We ran LDA (VWN) on Au5Mn (P-62m, No. 189) (9 GPa) and found that its density of states within about 0.2 eV of the Fermi level is 0.446 states/eV per atom, its spin polarisation near the Fermi level is -31.43 % and its largest spin moment on one atom is 3.920 μB.